gas-phase dissociative electron attachment e⁻ + SiCpMe2 → SiCpMe + CH3⁻; r2SCAN-D4//ωB97X-D3(BJ) (remark: not checked against measurements); thermochemical threshold energy at 0 K 2.28 eV
ion-pair production in the gas phase (e + CuHCl → CuCl⁺ + H⁻ + e); r2SCAN-D4//ωB97X-D3(BJ) (remark: not checked against measurements); thermochemical threshold energy at 0 K 10.86 eV
gas-phase dissociative ionization e⁻ + GeMe2(NMe2) → GeMe(NMe2)⁺ + CH3 + 2 e⁻; PBE0-D3(BJ)//ωB97X-D3(BJ) (remark: not checked against measurements); thermochemical threshold energy at 0 K 9.25 eV
reaction AlH2(NCO)(g) + e⁻ → AlH2⁺(g) + NCO⁻(g) + e⁻; r2SCAN-D4//ωB97X-D3(BJ) (remark: not checked against measurements); thermochemical threshold energy at 0 K 9.09 eV
dissociative ionization of gaseous TiF(OH)3 by electron impact to give TiF(OH)2 + OH⁺ + 2 e⁻; ωB97M-V//ωB97X-D3(BJ) (remark: not checked against measurements); thermochemical threshold energy at 0 K 17.34 eV
gas-phase dissociative ionization e⁻ + SiF4(py) → SiF3(py)⁺ + F + 2 e⁻, py: pyridine; B2GP-PLYP-D3(BJ)//ωB97X-D3(BJ) (remark: not checked against measurements); thermochemical threshold energy at 0 K 11.39 eV
gas-phase ion-pair formation e⁻ + 1-C6H12 → CH2CHCH2CH2⁺ (rearranged) + C2H5⁻ + e⁻, parent molecule: 1-hexene; ωB97M-V//ωB97X-D3(BJ) (remark: not checked against measurements); thermochemical threshold energy at 0 K 10.53 eV
the gas-phase dissociative electron attachment e⁻ + W(NtBu)2(NMe2) → W(NtBu)2 + NMe2⁻; B2GP-PLYP-D3(BJ)//ωB97X-D3(BJ) (remark: not checked against measurements); thermochemical threshold energy at 0 K 3.55 eV
dissociative ionization of gaseous HfCl2Br into HfClBr + Cl⁺ + 2 e⁻ by electron impact; PBE0-D3(BJ)//ωB97X-D3(BJ) (remark: not checked against measurements); thermochemical threshold energy at 0 K 18.21 eV
the gas-phase dissociative ionization e⁻ + GeF4(OH2) → GeF4⁺ + H2O + 2 e⁻; PBE0-D3(BJ)//ωB97X-D3(BJ) (remark: not checked against measurements); thermochemical threshold energy at 0 K 14.80 eV
electron-attachment-induced C2H4 loss from gas-phase Mo(C2H4)(CO)3 giving Mo(CO)3⁻; B2GP-PLYP-D3(BJ)//ωB97X-D3(BJ) (remark: not checked against measurements); thermochemical threshold energy at 0 K 0.01 eV
the gas-phase dissociative ionization e⁻ + Rh(iPr-amd)(CO) → Rh(CO) + iPr-amd⁺ (rearranged) + 2 e⁻, iPr-amd: N,N'-diisopropylacetamidinato; PBE0-D3(BJ)//ωB97X-D3(BJ) (remark: not checked against measurements); thermochemical threshold energy at 0 K 8.80 eV
dissociative ionization of gaseous ZrCl(NH2)3 into Zr(NH2)3 + Cl⁺ + 2 e⁻ by electron impact; ωB97M-V//ωB97X-D3(BJ) (remark: not checked against measurements); thermochemical threshold energy at 0 K 18.24 eV
electron-attachment-induced CO loss from gas-phase W(CO)(NO) giving W(NO)⁻; B2GP-PLYP-D3(BJ)//ωB97X-D3(BJ) (remark: not checked against measurements; spin-contaminated; a ground state's spin is unsure); thermochemical threshold energy at 0 K 0.08 eV
gas-phase negative ion formation via e⁻ + SnHCl3 → SnHCl2⁻ + Cl; CCSD(T)//ωB97X-D3(BJ) (remark: not checked against measurements); thermochemical threshold energy at 0 K 0.48 eV
gas-phase dissociative electron attachment e⁻ + WCl5(OMe2) → WCl5⁻ + Me2O; r2SCAN-D4//ωB97X-D3(BJ) (remark: not checked against measurements); thermochemical threshold energy at 0 K -2.33 eV
gas-phase dissociative electron attachment e⁻ + AlMe2(NEt2) → AlMe2⁻ + NEt2; r2SCAN-D4//ωB97X-D3(BJ) (remark: not checked against measurements); thermochemical threshold energy at 0 K 3.00 eV
gas-phase dissociative ionization e⁻ + SnCl2(NHMe2) → SnCl2⁺ + HNMe2 + 2 e⁻; PBE0-D3(BJ)//ωB97X-D3(BJ) (remark: not checked against measurements); thermochemical threshold energy at 0 K 11.01 eV
gas-phase reaction e + Mg(OH) → OH⁺ + Mg + 2e; CCSD(T)//ωB97X-D3(BJ) (remark: not checked against measurements); thermochemical threshold energy at 0 K 16.04 eV
gas-phase dissociative ionization e⁻ + GaMe(OMe)2 → Ga(OMe)2⁺ + CH3 + 2 e⁻; ωB97M-V//ωB97X-D3(BJ) (remark: not checked against measurements); thermochemical threshold energy at 0 K 10.66 eV
MoO2(NH2)⁺ formation from gas-phase MoO2Cl(NH2) (e⁻ + MoO2Cl(NH2) → MoO2(NH2)⁺ + Cl + 2e⁻); CCSD(T)//ωB97X-D3(BJ) (remark: not checked against measurements; some of this molecule's thresholds have a large triples correction); thermochemical threshold energy at 0 K 12.73 eV
PtF3⁺ formation from gas-phase PtF4 (e⁻ + PtF4 → PtF3⁺ + F + 2e⁻); r2SCAN-D4//ωB97X-D3(BJ) (remark: not checked against measurements; a ground state's spin is unsure); thermochemical threshold energy at 0 K 14.75 eV
electron-attachment-induced cleavage of vapor-phase NiOF into neutral NiO and the atomic fluorine anion; r2SCAN-D4//ωB97X-D3(BJ) (remark: not checked against measurements; the double hybrid and the other functionals disagree); thermochemical threshold energy at 0 K 1.43 eV
gas-phase ion-pair formation e⁻ + RhCp(CO)(NMe3) → RhCp(CO)⁻ + NMe3⁺ + e⁻; PBE0-D3(BJ)//ωB97X-D3(BJ) (remark: not checked against measurements); thermochemical threshold energy at 0 K 7.46 eV
the gas-phase dissociative ionization e⁻ + Hf(OMe)4(PH3) → Hf(OMe)4 + PH3⁺ + 2 e⁻; B2GP-PLYP-D3(BJ)//ωB97X-D3(BJ) (remark: not checked against measurements); thermochemical threshold energy at 0 K 9.86 eV
neutral loss of NH2 on electron ionization of gaseous MgCl(NH2) (products: MgCl⁺ + NH2 + 2 e⁻); r2SCAN-D4//ωB97X-D3(BJ) (remark: not checked against measurements); thermochemical threshold energy at 0 K 11.09 eV
gas-phase ion-pair formation e⁻ + GeH(vinyl) → GeH⁺ + C2H3⁻ + e⁻; PBE0-D3(BJ)//ωB97X-D3(BJ) (remark: not checked against measurements); thermochemical threshold energy at 0 K 10.42 eV
gas-phase dissociative ionization e⁻ + SiF3(NEt2) → SiF2(NEt2)⁺ + F + 2 e⁻; r2SCAN-D4//ωB97X-D3(BJ) (remark: not checked against measurements); thermochemical threshold energy at 0 K 13.84 eV
the gas-phase ion-pair formation e⁻ + CH2OH → HOCH⁺ + H⁻ + e⁻, parent molecule: hydroxymethyl radical; ωB97M-V//ωB97X-D3(BJ) (remark: not checked against measurements); thermochemical threshold energy at 0 K 11.54 eV
gas-phase dissociative electron attachment e⁻ + InMe2(OCH2CF3) → InMe2 + OCH2CF3⁻; B2GP-PLYP-D3(BJ)//ωB97X-D3(BJ) (remark: not checked against measurements); thermochemical threshold energy at 0 K 1.26 eV
the gas-phase dissociative electron attachment e⁻ + ZrF3(NH2) → ZrF2(NH2) + F⁻; CCSD(T)//ωB97X-D3(BJ) (remark: not checked against measurements); thermochemical threshold energy at 0 K 3.35 eV
gas-phase dissociative ionization e⁻ + AlMe3(OMe2) → AlMe3 + Me2O⁺ + 2 e⁻; r2SCAN-D4//ωB97X-D3(BJ) (remark: not checked against measurements); thermochemical threshold energy at 0 K 10.30 eV